{"formula": "gaseous VOBr2", "case": "name: dibromooxovanadium", "xc": "ωB97M-V//ωB97X-D3(BJ)", "V 3d share of the orbital emptied by vertical ionization [%]": 78, "Br 4p share of the orbital emptied by vertical ionization [%]": 9, "V 4s share of the orbital emptied by vertical ionization [%]": 8, "root-mean-square radius of the orbital emptied by vertical ionization [Å]": 1.2}
{"formula": "gaseous V(OMe)2", "case": "name: dimethoxovanadium", "xc": "ωB97M-V//ωB97X-D3(BJ)", "V 3d share of the orbital emptied by vertical ionization [%]": 54, "V 4s share of the orbital emptied by vertical ionization [%]": 42, "root-mean-square radius of the orbital emptied by vertical ionization [Å]": 1.4}
{"formula": "gaseous V(SiH3)3", "case": "name: tris(silyl)vanadium", "xc": "ωB97M-V//ωB97X-D3(BJ)", "V 3d share of the orbital emptied by vertical ionization [%]": 61, "Si 3p share of the orbital emptied by vertical ionization [%]": 21, "H 1s share of the orbital emptied by vertical ionization [%]": 11, "Si 3s share of the orbital emptied by vertical ionization [%]": 6, "root-mean-square radius of the orbital emptied by vertical ionization [Å]": 1.7}
{"formula": "gaseous V(NH2)3", "case": "name: triamidovanadium", "xc": "ωB97M-V//ωB97X-D3(BJ)", "V 3d share of the orbital emptied by vertical ionization [%]": 82, "V 4s share of the orbital emptied by vertical ionization [%]": 12, "root-mean-square radius of the orbital emptied by vertical ionization [Å]": 1.1}